r2SCAN+rVV10 predicts that Hf0.5Zr0.5O2:Ba (Pca2₁, 6.25% cation-site substitution, 3.12% of O sites vacant for charge balance) ((001)-oriented film at 0% biaxial strain, single Hf15Zr15Ba2O62 special quasirandom structure) has a mass density ρ of 8.073 g/cc and an ω_eff of the polar phonons of 296 cm⁻¹.